DFT results

We ran r²SCAN on Al$_2$PSb [No. 160] (at 3 GPa) and found that its ΔV/V is -3.940 %. When SnHg2TeSSe [P21] is calculated with r²SCAN, the ΔH$_f$ is -0.2 eV per atom.